DFT results

InP (F-43m, cubic), substitutional S on the P site at a perfect screw dislocation, Burgers vector 1/2⟨110⟩, line along ⟨110⟩, core structure: glide set, reconstructed with a double period, one defect per 16.7 Å of line by r²SCAN (remark: not checked against measurements) -> charge transition level ε(+1/-1) at the dislocation core, relative to the bulk VBM 0.81 eV